Calculated properties

formula & symmetry & system & functional & result \\
\hline
Sb$_2$WZr$_6$ & P-62m & - & HSE & average DOS within approximately ±0.2 eV of the Fermi level 0.544 states/eV per atom \\
S$_4$SiZr & I4$_1$/amd & at 2 GPa & GW (G0W0 from PBE) & calculated minimum vertical band gap 2.795 eV \\